{"formula": "orthorhombic CsSnH", "sg": "Ama2, #40", "xc": "GGA-PBEsol", "effective mass of electrons [m_0]": 0.36}
{"formula": "orthorhombic TaNb2W2Mo", "sg": "Cmmm, #65", "xc": "GGA-PBEsol", "K0 [GPa]": 248}
{"formula": "tetragonal tantalum monoxide", "sg": "P4/nmm, #129", "case": "ε_[001] = +1.2%, uniaxial", "xc": "HSE06", "theoretical E_gap [eV]": 0.0}
{"formula": "Ta2Pt", "sg": "I4/mmm", "xc": "LDA", "theoretical E_gap [eV]": 0.0}